WC predicts that Zr4CrN5 (space group R-3m) has a calculated E_gap of 0.00 eV.